Relaxed structures from a DFT study of Rh on Ge's site in Ge4SeS3 (P-1)

They can include metastable forms and reference structures, such as a clean host or a free molecule. Learned potentials proposed many of the starting structures, and made any amorphous part.

A periodic cell (31 Ge, 1 Rh, 24 S and 8 Se atoms, net moment 1 μB), relaxed in HSE06:
64
Lattice="2.3529 -11.3034 -0.0003 -11.5463 -0.0593 -0.0006 -3.515 2.8268 -10.6645" pbc="T T T"
Rh -1.348 -7.162 -10.168
Ge -5.713 1.106 -9.452
Ge -6.738 -7.459 -9.417
Ge -10.377 -4.609 -9.446
Ge -13.727 -1.91 -9.387
Ge -7.99 -1.81 -9.392
S -3.506 -7.823 -9.253
Ge -4.491 -4.627 -9.343
Ge -11.35 0.926 -9.348
S -12.727 -4.928 -9.239
S -13.756 0.509 -9.168
S -9.082 -7.941 -9.146
S -6.868 -5.043 -9.06
S -10.362 -2.214 -9.077
S -4.574 -2.218 -9.063
S -8.064 0.604 -9.093
Se -0.635 -7.718 -7.828
S -9.796 -5.059 -7.127
S -5.144 0.671 -7.131
S -3.933 -5.053 -7.038
S -10.873 0.585 -6.989
Ge -2.8 1.219 -6.961
Se -6.255 -7.845 -6.942
Ge -9.83 -7.465 -6.942
Ge -3.702 -7.457 -6.858
Se -7.49 -2.18 -6.912
Se -1.715 -2.143 -6.91
Ge -1.547 -4.718 -6.844
Ge -7.423 -4.73 -6.734
Ge -10.752 -1.816 -6.714
Ge -4.964 -1.722 -6.734
Ge -8.494 0.944 -6.734
Ge -8.846 -1.151 -3.969
Ge -7.713 -6.834 -3.873
Ge -1.977 -6.708 -3.858
Ge -5.307 -3.86 -3.939
Ge -3.043 -1.074 -3.917
Ge -9.869 -9.563 -3.785
Ge -4.23 -9.487 -3.834
Ge -11.132 -3.865 -3.848
Se -5.202 -6.401 -3.699
Se -6.345 -0.719 -3.711
Se -10.998 -6.415 -3.647
S -8.742 -3.542 -3.624
S -2.939 -3.472 -3.611
S -1.856 -9.096 -3.541
Se -12.1 -0.733 -3.471
S -7.567 -9.204 -3.348
S -8.101 -6.306 -1.552
S -5.796 -3.532 -1.589
S -9.147 -0.791 -1.557
S -3.522 -0.66 -1.578
S -2.366 -6.279 -1.524
S -0.043 -3.426 -1.467
S -4.744 -9.177 -1.448
S 1.108 -9.122 -1.423
Ge -8.184 -3.9 -1.282
Ge -1.336 -9.571 -1.183
Ge -4.749 -6.733 -1.194
Ge -2.44 -3.846 -1.244
Ge -5.868 -1.124 -1.234
Ge -10.465 -6.694 -1.145
Ge -7.08 -9.785 -1.027
Ge -11.465 -1.056 -0.992

A periodic cell (31 Ge, 1 Rh, 24 S and 8 Se atoms, charge -1), relaxed in HSE06:
64
Lattice="2.3529 -11.3034 -0.0003 -11.5463 -0.0593 -0.0006 -3.515 2.8268 -10.6645" pbc="T T T"
Rh -12.845 -7.216 -10.255
Ge -5.704 1.089 -9.467
Ge -6.731 -7.441 -9.417
Ge -10.42 -4.534 -9.415
Ge -13.669 -1.94 -9.366
Ge -7.984 -1.78 -9.392
Ge -11.345 0.967 -9.358
S -3.432 -7.806 -9.302
Ge -4.464 -4.637 -9.328
S -9.067 -7.9 -9.128
S -12.745 -4.752 -9.132
S -4.53 -2.23 -9.056
S -13.735 0.535 -9.145
S -8.05 0.641 -9.084
S -6.856 -5.033 -9.047
S -10.344 -2.136 -9.031
Se -0.605 -7.666 -7.864
S -9.781 -5.022 -7.107
S -5.119 0.678 -7.138
S -3.912 -5.045 -7.019
S -10.849 0.654 -6.98
Ge -2.778 1.271 -6.953
Se -6.182 -7.825 -6.946
Ge -9.825 -7.433 -6.929
Ge -3.617 -7.445 -6.892
Se -7.464 -2.159 -6.916
Se -1.711 -2.037 -6.851
Ge -1.524 -4.623 -6.785
Ge -7.413 -4.711 -6.728
Ge -10.745 -1.741 -6.661
Ge -4.937 -1.716 -6.732
Ge -8.468 0.973 -6.725
Ge -1.999 -6.787 -3.859
Ge -11.157 -3.968 -3.863
Ge -5.292 -3.862 -3.913
Ge -8.908 -1.148 -3.883
Ge -2.995 -1.106 -3.895
Ge -9.904 -9.66 -3.822
Ge -4.287 -9.513 -3.8
Ge -7.752 -6.839 -3.847
Se -11.002 -6.552 -3.737
Se -5.233 -6.409 -3.682
Se -6.377 -0.733 -3.705
S -8.749 -3.547 -3.629
S -2.925 -3.518 -3.601
S -1.913 -9.165 -3.53
Se -12.092 -0.806 -3.427
S -7.608 -9.221 -3.347
S 0.019 -3.732 -1.551
S -5.811 -3.533 -1.575
S -3.516 -0.696 -1.55
S 1.098 -9.144 -1.461
S -2.391 -6.381 -1.524
S -8.149 -6.303 -1.544
S -9.134 -0.782 -1.489
S -4.845 -9.17 -1.407
Ge -8.218 -3.89 -1.297
Ge -1.312 -9.613 -1.162
Ge -4.782 -6.728 -1.178
Ge 1.002 -6.62 -1.224
Ge -2.312 -3.942 -1.25
Ge -5.871 -1.125 -1.235
Ge -7.162 -9.821 -1.043
Ge -11.528 -0.971 -0.702

A periodic cell (31 Ge, 1 Rh, 24 S and 8 Se atoms, charge -2, net moment 1 μB), relaxed in HSE06:
64
Lattice="2.3529 -11.3034 -0.0003 -11.5463 -0.0593 -0.0006 -3.515 2.8268 -10.6645" pbc="T T T"
Rh -1.353 -7.116 -10.275
Ge -6.714 -7.478 -9.408
Ge -10.413 -4.533 -9.427
Ge -13.68 -1.931 -9.377
Ge -8.015 -1.781 -9.404
Ge -11.378 0.966 -9.36
Ge -5.774 1.118 -9.445
Ge -4.448 -4.655 -9.341
S -3.604 -7.844 -9.204
S -12.744 -4.785 -9.163
S -9.089 -7.909 -9.132
S -6.835 -5.056 -9.058
S -4.533 -2.241 -9.065
S -13.76 0.529 -9.144
S -8.12 0.618 -9.066
S -10.376 -2.147 -9.036
Se -0.638 -7.686 -7.864
S -9.78 -5.03 -7.116
S -5.141 0.659 -7.125
S -3.92 -5.06 -7.029
S -10.903 0.634 -6.972
Se -6.3 -7.826 -6.909
Ge -9.856 -7.441 -6.918
Se -7.48 -2.171 -6.926
Se -1.727 -2.076 -6.868
Ge -2.802 1.255 -6.94
Ge -3.725 -7.475 -6.849
Ge -1.533 -4.67 -6.813
Ge -7.412 -4.717 -6.735
Ge -10.774 -1.752 -6.66
Ge -4.954 -1.727 -6.739
Ge -8.532 0.966 -6.702
Ge -4.154 -9.471 -3.855
Ge -7.706 -6.863 -3.863
Ge -1.915 -6.756 -3.937
Ge -11.147 -3.906 -3.873
Ge -5.304 -3.859 -3.914
Ge -3.014 -1.067 -3.899
Ge -9.848 -9.589 -3.842
Se -10.938 -6.482 -3.78
Ge -8.941 -1.056 -3.826
S -1.743 -9.143 -3.677
Se -5.186 -6.399 -3.696
Se -6.386 -0.712 -3.733
S -8.763 -3.478 -3.639
S -2.939 -3.48 -3.614
Se -12.104 -0.745 -3.419
S -7.579 -9.19 -3.287
S -2.283 -6.352 -1.592
S -8.141 -6.262 -1.566
S 0.014 -3.666 -1.564
S -5.836 -3.494 -1.587
S -3.555 -0.629 -1.573
S -4.502 -9.197 -1.525
S 1.084 -9.089 -1.496
S -9.159 -0.758 -1.449
Ge -1.359 -9.518 -1.287
Ge 1.021 -6.595 -1.262
Ge -8.241 -3.852 -1.312
Ge -2.303 -3.931 -1.283
Ge -5.912 -1.069 -1.268
Ge -4.63 -6.854 -1.222
Ge -7.238 -9.766 -0.817
Ge -11.542 -0.869 -0.735

A periodic cell (31 Ge, 1 Rh, 24 S and 8 Se atoms, charge -3), relaxed in HSE06:
64
Lattice="2.3529 -11.3034 -0.0003 -11.5463 -0.0593 -0.0006 -3.515 2.8268 -10.6645" pbc="T T T"
Rh -12.905 -7.149 -10.335
Ge -6.716 -7.493 -9.373
Ge -10.416 -4.51 -9.387
Ge -13.667 -1.948 -9.352
Ge -8.072 -1.756 -9.408
Ge -5.79 1.121 -9.439
Ge -4.441 -4.677 -9.343
Ge -11.378 0.975 -9.348
S -9.094 -7.907 -9.093
S -3.638 -7.853 -9.143
S -6.833 -5.062 -9.057
S -12.758 -4.769 -9.12
S -4.53 -2.261 -9.065
S -13.744 0.526 -9.129
S -10.425 -2.112 -8.999
S -8.159 0.628 -9.044
Se -0.622 -7.696 -7.868
S -9.775 -5.03 -7.071
S -5.129 0.647 -7.118
S -3.935 -5.069 -7.018
Se -6.327 -7.826 -6.878
Ge -9.861 -7.447 -6.869
Se -7.486 -2.175 -6.947
S -10.923 0.645 -6.943
Ge -2.781 1.242 -6.922
Ge -3.745 -7.486 -6.814
Ge -1.55 -4.675 -6.787
Se -1.745 -2.069 -6.836
Ge -7.411 -4.718 -6.728
Ge -4.958 -1.732 -6.743
Ge -8.553 0.966 -6.671
Ge -10.796 -1.732 -6.614
Ge -1.893 -6.769 -3.978
Ge -9.867 -9.571 -3.908
Ge -4.069 -9.492 -3.923
Ge -7.716 -6.869 -3.884
Ge -11.153 -3.903 -3.889
Ge -5.302 -3.884 -3.9
Ge -3.011 -1.06 -3.9
S -1.654 -9.154 -3.765
Se -10.924 -6.482 -3.819
Ge -8.964 -1.021 -3.764
Se -6.385 -0.733 -3.755
Se -5.185 -6.423 -3.696
S -8.774 -3.457 -3.639
S -2.943 -3.478 -3.607
Se -12.1 -0.74 -3.462
S -7.597 -9.185 -3.347
S -4.321 -9.249 -1.616
S -2.261 -6.371 -1.615
S -8.143 -6.254 -1.577
S 0.029 -3.731 -1.59
S -5.849 -3.491 -1.584
S -3.56 -0.623 -1.573
S 1.103 -9.088 -1.546
S -9.187 -0.715 -1.418
Ge -1.359 -9.496 -1.347
Ge -10.525 -6.665 -1.297
Ge -2.277 -3.962 -1.286
Ge -8.259 -3.841 -1.316
Ge -5.922 -1.048 -1.282
Ge -4.589 -6.945 -1.245
Ge -7.266 -9.666 -0.745
Ge -11.57 -0.814 -0.723

A periodic cell (31 Ge, 1 Rh, 24 S and 8 Se atoms, charge +1), relaxed in DD-RSH-CAM:
64
Lattice="2.3529 -11.3034 -0.0003 -11.5463 -0.0593 -0.0006 -3.515 2.8268 -10.6645" pbc="T T T"
Rh -1.311 -7.196 -10.2
Ge -10.362 -4.651 -9.468
Ge -5.69 1.096 -9.463
Ge -6.755 -7.442 -9.449
Ge -4.517 -4.61 -9.355
Ge -7.994 -1.816 -9.412
Ge -2.211 -1.84 -9.403
S -3.415 -7.781 -9.299
S -12.753 -5.056 -9.309
Ge -11.337 0.913 -9.346
S -13.754 0.501 -9.172
S -9.079 -7.948 -9.146
S -6.892 -5.03 -9.067
S -10.376 -2.252 -9.104
S -4.597 -2.2 -9.064
S -8.046 0.61 -9.11
Se -0.602 -7.75 -7.835
S -9.816 -5.065 -7.138
S -5.156 0.688 -7.132
Se -6.212 -7.85 -6.975
S -3.958 -5.038 -7.037
S -10.862 0.558 -6.988
Ge -2.798 1.191 -6.956
Ge -9.807 -7.47 -6.934
Ge -3.673 -7.432 -6.857
Se -7.508 -2.176 -6.913
Se -1.713 -2.19 -6.935
Ge -1.573 -4.765 -6.849
Ge -7.437 -4.728 -6.732
Ge -10.74 -1.854 -6.735
Ge -4.982 -1.712 -6.723
Ge -8.476 0.933 -6.741
Ge -8.834 -1.164 -3.991
Ge -7.713 -6.814 -3.867
Ge -5.303 -3.858 -3.944
Ge -3.047 -1.072 -3.917
Ge -9.872 -9.543 -3.801
Ge -4.243 -9.487 -3.837
Ge -1.988 -6.685 -3.843
Ge -11.128 -3.838 -3.835
Se -5.196 -6.402 -3.695
Se -6.342 -0.72 -3.686
Se -11.007 -6.385 -3.619
S -8.738 -3.545 -3.602
S -2.934 -3.464 -3.597
S -1.876 -9.076 -3.52
Se -12.109 -0.71 -3.427
S -7.564 -9.195 -3.339
S -5.782 -3.543 -1.581
S -3.518 -0.662 -1.576
S -8.089 -6.314 -1.537
S -2.381 -6.254 -1.502
S -9.168 -0.772 -1.542
S -4.785 -9.171 -1.428
S 1.116 -9.122 -1.446
S -0.055 -3.348 -1.42
Ge -8.164 -3.909 -1.253
Ge -1.332 -9.57 -1.163
Ge -4.768 -6.702 -1.177
Ge -2.475 -3.82 -1.218
Ge -5.856 -1.138 -1.199
Ge -7.08 -9.774 -1.052
Ge -10.45 -6.7 -1.103
Ge -11.458 -1.036 -1

A periodic cell (31 Ge, 1 Rh, 24 S and 8 Se atoms, net moment 1 μB), relaxed in DD-RSH-CAM:
64
Lattice="2.3529 -11.3034 -0.0003 -11.5463 -0.0593 -0.0006 -3.515 2.8268 -10.6645" pbc="T T T"
Rh -1.359 -7.159 -10.153
Ge -5.717 1.111 -9.454
Ge -6.741 -7.46 -9.424
Ge -10.383 -4.607 -9.449
Ge -13.729 -1.907 -9.393
Ge -7.99 -1.811 -9.4
Ge -11.351 0.925 -9.353
Ge -4.489 -4.628 -9.346
S -3.529 -7.823 -9.242
S -12.734 -4.908 -9.23
S -13.76 0.516 -9.175
S -9.088 -7.941 -9.149
S -6.869 -5.04 -9.065
S -10.364 -2.213 -9.08
S -4.578 -2.218 -9.065
S -8.068 0.604 -9.099
Se -0.639 -7.718 -7.814
S -9.797 -5.057 -7.125
S -5.147 0.672 -7.128
S -3.937 -5.05 -7.033
S -10.872 0.586 -6.986
Ge -2.802 1.216 -6.956
Se -6.267 -7.842 -6.938
Ge -9.83 -7.464 -6.936
Se -7.494 -2.177 -6.909
Se -1.722 -2.129 -6.907
Ge -3.708 -7.455 -6.848
Ge -1.549 -4.71 -6.836
Ge -7.423 -4.731 -6.732
Ge -10.752 -1.815 -6.709
Ge -4.963 -1.722 -6.729
Ge -8.492 0.945 -6.731
Ge -8.843 -1.153 -3.982
Ge -7.712 -6.832 -3.879
Ge -1.979 -6.707 -3.858
Ge -11.132 -3.871 -3.856
Ge -5.308 -3.859 -3.942
Ge -3.046 -1.074 -3.924
Ge -9.862 -9.566 -3.792
Ge -4.228 -9.487 -3.844
Se -5.196 -6.404 -3.7
Se -6.339 -0.721 -3.713
Se -10.994 -6.423 -3.646
S -8.743 -3.544 -3.627
S -2.939 -3.473 -3.613
S -1.855 -9.094 -3.541
Se -12.095 -0.744 -3.487
S -7.556 -9.203 -3.36
S -5.794 -3.535 -1.584
S -9.141 -0.793 -1.563
S -3.518 -0.662 -1.577
S -8.095 -6.306 -1.55
S -2.364 -6.276 -1.518
S -0.04 -3.435 -1.466
S -4.73 -9.179 -1.449
S 1.113 -9.128 -1.426
Ge -8.183 -3.899 -1.276
Ge -1.331 -9.572 -1.174
Ge -4.747 -6.733 -1.184
Ge -2.443 -3.843 -1.238
Ge -5.865 -1.126 -1.225
Ge -10.458 -6.7 -1.132
Ge -7.059 -9.779 -1.037
Ge -11.461 -1.083 -1.005

A periodic cell (31 Ge, 1 Rh, 24 S and 8 Se atoms, charge -1), relaxed in DD-RSH-CAM with forces of up to 0.12 eV/Å left:
64
Lattice="2.3529 -11.3034 -0.0003 -11.5463 -0.0593 -0.0006 -3.515 2.8268 -10.6645" pbc="T T T"
Rh -1.321 -7.169 -10.245
Ge -5.71 1.097 -9.478
Ge -6.737 -7.441 -9.428
Ge -10.427 -4.533 -9.421
Ge -13.671 -1.943 -9.375
Ge -7.987 -1.78 -9.4
Ge -11.348 0.965 -9.367
S -3.45 -7.808 -9.299
Ge -4.468 -4.638 -9.332
S -13.739 0.537 -9.15
S -9.079 -7.9 -9.133
S -6.862 -5.031 -9.051
S -12.752 -4.746 -9.131
S -4.535 -2.23 -9.057
S -8.055 0.642 -9.089
S -10.347 -2.137 -9.034
Se -0.62 -7.665 -7.857
S -9.786 -5.022 -7.109
S -5.123 0.677 -7.143
S -3.917 -5.044 -7.017
S -10.851 0.653 -6.98
Se -6.195 -7.822 -6.944
Ge -9.831 -7.434 -6.924
Ge -3.624 -7.446 -6.884
Se -7.47 -2.157 -6.914
Ge -2.78 1.266 -6.948
Ge -1.527 -4.62 -6.778
Se -1.719 -2.028 -6.847
Ge -7.416 -4.715 -6.723
Ge -10.746 -1.741 -6.655
Ge -4.936 -1.715 -6.726
Ge -8.469 0.971 -6.72
Ge -7.746 -6.844 -3.855
Ge -1.998 -6.78 -3.863
Ge -11.154 -3.96 -3.865
Ge -5.293 -3.863 -3.919
Ge -8.901 -1.148 -3.894
Ge -2.997 -1.104 -3.904
Ge -9.896 -9.655 -3.826
Ge -4.282 -9.512 -3.811
Se -10.996 -6.546 -3.731
Se -5.223 -6.414 -3.682
Se -6.365 -0.738 -3.709
S -8.747 -3.55 -3.629
S -2.925 -3.516 -3.603
S -1.909 -9.159 -3.533
Se -12.083 -0.808 -3.435
S -7.598 -9.222 -3.345
S -5.807 -3.538 -1.572
S -3.508 -0.695 -1.55
S 1.099 -9.151 -1.457
S -2.383 -6.373 -1.52
S -8.139 -6.308 -1.542
S 0.016 -3.707 -1.541
S -9.124 -0.787 -1.494
S -4.826 -9.174 -1.408
Ge -8.216 -3.893 -1.288
Ge -1.309 -9.61 -1.156
Ge -4.773 -6.732 -1.164
Ge 1.014 -6.632 -1.209
Ge -2.321 -3.933 -1.242
Ge -5.865 -1.127 -1.227
Ge -7.14 -9.815 -1.028
Ge -11.517 -0.994 -0.713

A periodic cell (31 Ge, 1 Rh, 24 S and 8 Se atoms, charge -2, net moment 1 μB), relaxed in DD-RSH-CAM:
64
Lattice="2.3529 -11.3034 -0.0003 -11.5463 -0.0593 -0.0006 -3.515 2.8268 -10.6645" pbc="T T T"
Rh -1.346 -7.121 -10.285
Ge -5.776 1.118 -9.451
Ge -6.715 -7.48 -9.414
Ge -10.412 -4.531 -9.43
Ge -13.68 -1.932 -9.383
Ge -8.016 -1.782 -9.412
Ge -11.377 0.965 -9.363
Ge -4.446 -4.657 -9.344
S -3.609 -7.847 -9.203
S -12.745 -4.782 -9.165
S -9.093 -7.909 -9.129
S -6.836 -5.055 -9.063
S -4.535 -2.241 -9.067
S -13.762 0.533 -9.147
S -8.124 0.618 -9.072
S -10.379 -2.144 -9.039
Se -0.635 -7.688 -7.85
S -9.779 -5.027 -7.113
S -5.143 0.658 -7.125
S -3.92 -5.062 -7.026
S -10.902 0.635 -6.966
Se -6.306 -7.822 -6.906
Ge -9.854 -7.439 -6.903
Se -7.483 -2.168 -6.924
Se -1.733 -2.07 -6.864
Ge -2.801 1.248 -6.93
Ge -3.723 -7.478 -6.846
Ge -1.53 -4.67 -6.811
Ge -7.411 -4.719 -6.733
Ge -10.774 -1.752 -6.655
Ge -4.952 -1.728 -6.735
Ge -8.53 0.966 -6.701
Ge -9.848 -9.585 -3.852
Ge -4.162 -9.472 -3.86
Ge -7.705 -6.859 -3.869
Ge -1.922 -6.752 -3.941
Ge -11.149 -3.903 -3.874
Ge -5.305 -3.859 -3.917
Ge -3.018 -1.068 -3.904
Se -10.937 -6.482 -3.782
Ge -8.941 -1.058 -3.84
S -1.752 -9.142 -3.681
Se -5.18 -6.402 -3.697
Se -6.382 -0.715 -3.735
S -8.763 -3.48 -3.64
S -2.939 -3.481 -3.616
Se -12.101 -0.748 -3.418
S -7.574 -9.189 -3.292
S -8.137 -6.261 -1.564
S -2.282 -6.349 -1.586
S 0.014 -3.656 -1.555
S -5.834 -3.497 -1.582
S -3.554 -0.629 -1.571
S -4.513 -9.202 -1.518
S 1.082 -9.088 -1.507
S -9.151 -0.761 -1.454
Ge -1.358 -9.515 -1.282
Ge 1.024 -6.596 -1.254
Ge -8.241 -3.851 -1.305
Ge -2.308 -3.927 -1.274
Ge -5.909 -1.071 -1.258
Ge -4.63 -6.852 -1.212
Ge -7.22 -9.765 -0.825
Ge -11.535 -0.88 -0.74

A periodic cell (31 Ge, 1 Rh, 24 S and 8 Se atoms, charge -3), relaxed in DD-RSH-CAM:
64
Lattice="2.3529 -11.3034 -0.0003 -11.5463 -0.0593 -0.0006 -3.515 2.8268 -10.6645" pbc="T T T"
Rh -12.907 -7.149 -10.342
Ge -6.716 -7.494 -9.379
Ge -10.41 -4.51 -9.389
Ge -13.667 -1.95 -9.357
Ge -8.073 -1.756 -9.416
Ge -11.375 0.973 -9.353
Ge -5.789 1.114 -9.447
Ge -4.44 -4.678 -9.347
S -9.1 -7.904 -9.096
S -3.641 -7.857 -9.142
S -6.835 -5.06 -9.061
S -12.757 -4.762 -9.121
S -4.532 -2.26 -9.068
S -13.745 0.53 -9.135
S -10.429 -2.11 -9.003
S -8.162 0.629 -9.049
Se -0.625 -7.693 -7.869
S -9.775 -5.032 -7.065
S -5.128 0.646 -7.118
S -3.935 -5.071 -7.016
Se -6.332 -7.823 -6.875
Ge -9.859 -7.448 -6.862
Se -7.488 -2.173 -6.946
S -10.922 0.646 -6.939
Ge -2.78 1.239 -6.919
Ge -3.743 -7.489 -6.809
Ge -1.548 -4.675 -6.783
Se -1.75 -2.063 -6.832
Ge -7.409 -4.72 -6.724
Ge -4.955 -1.734 -6.738
Ge -8.551 0.964 -6.668
Ge -10.795 -1.734 -6.61
Ge -1.898 -6.766 -3.982
Ge -9.865 -9.57 -3.91
Ge -4.067 -9.491 -3.927
Ge -7.717 -6.865 -3.889
Ge -11.153 -3.903 -3.889
Ge -5.304 -3.883 -3.903
Ge -3.015 -1.059 -3.903
S -1.651 -9.154 -3.771
Se -10.921 -6.486 -3.822
Ge -8.967 -1.019 -3.773
Se -6.384 -0.736 -3.756
Se -5.182 -6.427 -3.699
S -8.773 -3.457 -3.641
S -2.943 -3.478 -3.61
Se -12.097 -0.743 -3.462
S -7.592 -9.183 -3.346
S -4.325 -9.255 -1.613
S -2.262 -6.369 -1.609
S -8.139 -6.255 -1.574
S 0.031 -3.732 -1.584
S -5.848 -3.491 -1.579
S -3.557 -0.622 -1.569
S 1.102 -9.086 -1.546
S -9.181 -0.718 -1.419
Ge -1.365 -9.493 -1.342
Ge -10.524 -6.66 -1.288
Ge -2.28 -3.958 -1.281
Ge -8.26 -3.841 -1.311
Ge -5.92 -1.047 -1.273
Ge -4.591 -6.947 -1.237
Ge -7.263 -9.669 -0.749
Ge -11.566 -0.817 -0.726

A periodic cell (31 Ge, 1 Rh, 24 S and 8 Se atoms, charge -1, net moment 2 μB), relaxed in DD-RSH-CAM:
64
Lattice="2.3529 -11.3034 -0.0003 -11.5463 -0.0593 -0.0006 -3.515 2.8268 -10.6645" pbc="T T T"
Rh -12.847 -7.26 -10.229
Ge -6.745 -7.484 -9.397
Ge -10.398 -4.595 -9.435
Ge -13.714 -1.899 -9.383
Ge -8.026 -1.788 -9.391
Ge -5.741 1.125 -9.439
Ge -4.47 -4.648 -9.339
Ge -11.384 0.954 -9.332
S -3.552 -7.845 -9.206
S -12.725 -4.914 -9.205
S -9.093 -7.932 -9.085
S -6.858 -5.051 -9.067
S -10.391 -2.183 -9.065
S -4.569 -2.231 -9.067
S -13.77 0.518 -9.117
S -8.11 0.613 -9.082
Se -0.586 -7.764 -7.628
S -9.798 -5.047 -7.11
S -5.156 0.664 -7.112
S -3.918 -5.074 -7.033
S -10.898 0.592 -6.962
Se -6.288 -7.841 -6.905
Se -7.496 -2.18 -6.914
Se -1.73 -2.134 -6.886
Ge -9.789 -7.459 -6.816
Ge -3.715 -7.491 -6.848
Ge -1.521 -4.724 -6.842
Ge -2.791 1.163 -6.845
Ge -7.43 -4.735 -6.741
Ge -10.77 -1.806 -6.692
Ge -4.965 -1.721 -6.737
Ge -8.52 0.949 -6.715
Ge -8.843 -1.147 -3.979
Ge -9.889 -9.534 -3.88
Ge -4.232 -9.495 -3.879
Ge -7.7 -6.826 -3.895
Ge -1.972 -6.705 -3.912
Ge -5.287 -3.875 -3.931
Ge -11.14 -3.84 -3.876
Ge -3.044 -1.08 -3.933
Se -10.988 -6.39 -3.705
Se -5.175 -6.417 -3.691
Se -6.335 -0.731 -3.729
S -1.859 -9.099 -3.612
S -8.748 -3.536 -3.633
S -2.925 -3.477 -3.592
Se -12.097 -0.729 -3.53
S -7.561 -9.195 -3.409
S -8.099 -6.312 -1.558
S -5.801 -3.525 -1.584
S -9.142 -0.791 -1.577
S -3.514 -0.646 -1.584
S -4.701 -9.185 -1.486
S 1.063 -9.083 -1.543
S -2.313 -6.303 -1.543
S -0.033 -3.436 -1.479
Ge -8.195 -3.903 -1.275
Ge -1.326 -9.535 -1.24
Ge -4.699 -6.753 -1.173
Ge -10.479 -6.709 -1.194
Ge -2.423 -3.871 -1.213
Ge -5.865 -1.106 -1.228
Ge -7.068 -9.759 -1.05
Ge -11.477 -1.049 -1.023

A periodic cell (32 Ge, 24 S and 8 Se atoms), relaxed in HSE06:
64
Lattice="2.3529 -11.3034 -0.0003 -11.5463 -0.0593 -0.0006 -3.515 2.8268 -10.6645" pbc="T T T"
Ge -6.868 -7.427 -9.394
Ge -1.094 -7.399 -9.397
Ge -8.042 -1.775 -9.399
Ge -2.258 -1.755 -9.389
Ge -10.305 -4.634 -9.344
Ge -4.527 -4.614 -9.341
Ge -11.471 1.012 -9.339
Ge -5.708 1.044 -9.346
S -9.23 -7.874 -9.052
S -3.459 -7.843 -9.054
S -12.692 -5.044 -9.051
S -10.408 -2.219 -9.052
S -4.628 -2.199 -9.058
S -13.857 0.602 -9.059
S -6.917 -5.011 -9.046
S -8.094 0.64 -9.048
S -9.766 -5.048 -7.004
S -3.991 -5.021 -6.997
S -10.937 0.604 -6.996
S -5.163 0.634 -7.005
Se -6.365 -7.799 -6.91
Se -0.586 -7.778 -6.919
Se -7.535 -2.147 -6.918
Se -1.76 -2.127 -6.904
Ge -9.621 -7.445 -6.692
Ge -3.853 -7.415 -6.691
Ge -7.398 -4.673 -6.69
Ge -1.622 -4.652 -6.692
Ge -10.795 -1.792 -6.691
Ge -5.022 -1.762 -6.699
Ge -8.57 0.979 -6.69
Ge -2.795 0.998 -6.699
Ge -9.928 -9.548 -3.928
Ge -4.154 -9.516 -3.938
Ge -7.708 -6.774 -3.933
Ge -1.931 -6.756 -3.934
Ge -11.095 -3.894 -3.938
Ge -5.316 -3.865 -3.939
Ge -8.868 -1.124 -3.94
Ge -3.086 -1.112 -3.935
Se -10.963 -6.42 -3.722
Se -5.193 -6.391 -3.717
Se -12.123 -0.771 -3.705
Se -6.36 -0.738 -3.716
S -7.56 -9.171 -3.629
S -1.79 -9.149 -3.622
S -8.724 -3.522 -3.637
S -2.946 -3.508 -3.623
S -4.64 -9.176 -1.581
S 1.135 -9.15 -1.573
S -8.097 -6.341 -1.575
S -2.316 -6.324 -1.572
S -5.804 -3.527 -1.582
S -0.015 -3.511 -1.575
S -9.252 -0.696 -1.578
S -3.486 -0.667 -1.577
Ge -7.022 -9.581 -1.283
Ge -1.249 -9.556 -1.278
Ge -8.197 -3.923 -1.293
Ge -2.408 -3.909 -1.279
Ge -10.466 -6.79 -1.24
Ge -4.688 -6.76 -1.238
Ge -11.611 -1.159 -1.218
Ge -5.852 -1.111 -1.234

A periodic cell (31 Ge, 1 Rh, 24 S and 8 Se atoms, charge -1, net moment 2 μB), relaxed in HSE06:
64
Lattice="2.3529 -11.3034 -0.0003 -11.5463 -0.0593 -0.0006 -3.515 2.8268 -10.6645" pbc="T T T"
Rh -12.852 -7.259 -10.275
Ge -6.744 -7.483 -9.385
Ge -10.393 -4.61 -9.43
Ge -13.717 -1.897 -9.372
Ge -8.032 -1.783 -9.389
Ge -5.726 1.121 -9.43
Ge -4.475 -4.646 -9.332
Ge -11.383 0.952 -9.322
S -3.512 -7.842 -9.216
S -12.72 -4.954 -9.219
S -9.088 -7.933 -9.081
S -6.862 -5.053 -9.059
S -10.392 -2.192 -9.064
S -4.571 -2.227 -9.062
S -13.766 0.511 -9.107
S -8.103 0.617 -9.072
Se -0.582 -7.765 -7.69
S -9.796 -5.053 -7.105
S -5.154 0.664 -7.105
S -3.92 -5.072 -7.029
S -10.902 0.593 -6.962
Se -6.275 -7.843 -6.907
Ge -3.704 -7.487 -6.855
Ge -1.523 -4.738 -6.85
Se -7.496 -2.181 -6.921
Se -1.727 -2.151 -6.891
Ge -2.793 1.178 -6.852
Ge -9.801 -7.463 -6.829
Ge -7.43 -4.73 -6.739
Ge -10.773 -1.806 -6.695
Ge -4.973 -1.721 -6.737
Ge -8.523 0.949 -6.709
Ge -8.84 -1.149 -3.962
Ge -9.898 -9.534 -3.876
Ge -4.222 -9.496 -3.868
Ge -7.704 -6.829 -3.892
Ge -1.975 -6.699 -3.901
Ge -5.286 -3.876 -3.934
Ge -11.125 -3.841 -3.867
Ge -3.041 -1.077 -3.931
Se -10.995 -6.387 -3.695
Se -5.187 -6.413 -3.695
Se -6.335 -0.733 -3.723
S -1.848 -9.094 -3.608
S -8.729 -3.541 -3.629
S -2.926 -3.475 -3.603
Se -12.107 -0.714 -3.518
S -7.58 -9.195 -3.4
S -8.101 -6.321 -1.56
S -5.796 -3.524 -1.59
S -9.155 -0.781 -1.568
S -3.506 -0.646 -1.587
S -4.716 -9.184 -1.493
S 1.077 -9.09 -1.518
S -2.328 -6.294 -1.542
S -0.036 -3.417 -1.486
Ge -8.186 -3.909 -1.278
Ge -1.322 -9.537 -1.242
Ge -4.71 -6.759 -1.189
Ge -10.48 -6.708 -1.195
Ge -2.418 -3.864 -1.233
Ge -5.859 -1.106 -1.235
Ge -7.101 -9.756 -1.038
Ge -11.487 -1.018 -1.017
